{"compound": "anti-Ruddlesden-Popper OSb₂Sr₄", "method": "GGA-PBEsol", "bulk elastic modulus [GPa]": 45}
{"compound": "O₄WZr", "space_group": "Pc, No. 7", "method": "SevenNet-0 (machine-learned potential)", "Debye temperature Θ_D from the average sound velocity [K]": 345.6}
{"compound": "SnSi3C2Ge2", "space_group": "Pm", "method": "PET-MAD-S 1.6 (machine-learned potential)", "Debye temperature Θ_D from the average sound velocity [K]": 478.4}
{"compound": "SnPtS2Se2", "space_group": "P3m1", "system": "neutral Se-on-Sn antisite, 24-atom cell", "method": "optB88-vdW", "calculated energy gap between occupied and unoccupied states [eV]": 0.199}
{"compound": "Cd₅Hg₂Se₈Zn", "space_group": "P1, No. 1", "system": "As substitutional on Se (As_Se) (site 8 of 8), 1 of 16 replaced", "method": "GGA-PBEsol", "calculated energy gap between occupied and unoccupied states [eV]": 0.000}
{"compound": "PtSeTe", "space_group": "P3m1, No. 156", "system": "neutral Te vacancy (V_Te), supercell size: 27 atoms, reference: pure elements", "method": "PBE+D3(BJ)", "formation energy E_f [eV]": 2.5}
{"compound": "ZnTiAs2S8", "space_group": "C2", "system": "sheet, 1 layer", "method": "LDA", "remark": "doubtful: it includes the strain energy of another functional's geometry", "formation energy [eV/atom]": -0.4}
{"compound": "IrSi₄Ti₃", "space_group": "Pm, No. 6", "system": "neutral Ti vacancy (V_Ti) (site 1 of 3), 32 atoms per supercell", "method": "GGA-PBE", "density of states within about 0.4 eV of the Fermi energy [states/eV per atom]": 0.559}